{"formula": "H-terminated Si0.5Ge0.5(100)-(2×1) surface with one H per dimer atom", "case": "etch step (*Si)2(*SiH)GeH + HCl(g) → (*Si)(*SiH)GeHCl + *SiH (HCl breaking the Ge-Si back bond), Ge site, starting bonds (Å): H 1.54, Si 2.40, Si 2.41, Si 2.44, cell 1.22 nm²", "xc": "transition-state theory on ωB97M-V//r²SCAN+rVV10", "remark": "r2SCAN+rVV10 missed its lab check on barriers; a lower path may exist; one random arrangement of the alloy; other bonds change too", "log10(rate/s⁻¹) per free site, from the gas at 1 Torr and 25 °C": -28.0, "log10(rate/s⁻¹) per free site, from the gas at 1 Torr and 250 °C": -14.7, "log10(rate/s⁻¹) per free site, from the gas at 1 Torr and 600 °C": -7.6, "log10 of the kinetic constant in s⁻¹ for the adsorbed molecule passing over the barrier at 25 °C": -22.0, "log10 of the kinetic constant in s⁻¹ for the adsorbed molecule passing over the barrier at 250 °C": -7.6}
{"formula": "Si(111) with hydrogen termination", "case": "reaction AsH3(g) + H* → AsH2* + H2(g) (exchange with a surface group; the two bonds swap partners) at a surface Si atom, A_cell = 1.15 nm²", "xc": "transition-state theory on HSE06-D3(BJ)//r²SCAN+rVV10 with a CCSD(T) cluster correction", "remark": "not checked against measurements", "log10(r/s⁻¹) per free site from the gas at 1 Torr and 400 °C": -12.6, "log10(r/s⁻¹) per free site from the gas at 1 Torr and 600 °C": -8.9, "log10(r/s⁻¹) per free site from the gas at 1 Torr and 800 °C": -6.6, "log10(r/s⁻¹) per free site from the gas at 1 Torr and 1000 °C": -4.9}
{"formula": "SiO2(101) surface (α-cristobalite) bearing 4.9 OH/nm² as single silanols", "case": "reaction O-HfCl2(OH)* + H2O → O-HfCl(OH)2* + HCl (co-reactant's ligand exchange; following O-H* + HfCl4 → O-HfCl3* + HCl and then O-HfCl3* + H2O → O-HfCl2(OH)* + HCl; the grafted Hf is bonded to one O and one OH of the surface), in-plane supercell area 1.63 nm²", "xc": "transition-state theory on RPBE//r²SCAN+rVV10", "remark": "r2SCAN+rVV10 missed its lab check on barriers; the products lie above the transition state", "log10(rate/s⁻¹) per free site from the gas at 1 Torr, 100 °C": -2.8, "log10(rate/s⁻¹) per free site from the gas at 1 Torr, 200 °C": -1.6, "log10(rate/s⁻¹) per free site from the gas at 1 Torr, 300 °C": -0.9, "log10(rate/s⁻¹) per free site from the gas at 1 Torr, 400 °C": -0.3, "log10[k(100 °C)/s⁻¹], starting from the adsorbed state": 3.6, "log10[k(200 °C)/s⁻¹], starting from the adsorbed state": 5.8}
{"formula": "adsorbate-free Ge(001)-(2×1)", "case": "reaction SiH4(g) → SiH3* + H* (dissociative adsorption) at neighbouring atoms of two dimers in one row (bare Ge and bare Ge), in-plane supercell area 2.56 nm²", "xc": "transition-state theory on HSE06-D3(BJ)//r²SCAN+rVV10", "remark": "r2SCAN+rVV10 missed its lab check on barriers; a lower path may exist", "log10(rate/s⁻¹) per free site from the gas at 1 Torr, 300 °C": 0.5, "log10(rate/s⁻¹) per free site from the gas at 1 Torr, 400 °C": 0.9, "log10(rate/s⁻¹) per free site from the gas at 1 Torr, 500 °C": 1.2, "log10[k(300 °C)/s⁻¹], starting from the adsorbed state": 6.0, "log10[k(400 °C)/s⁻¹], starting from the adsorbed state": 6.9, "log10[k(500 °C)/s⁻¹], starting from the adsorbed state": 7.6}